First-principles data

SrZnGa4 (P6/mmm)
functional: rMS-RPBEl
formation energy: -0.25 eV per atom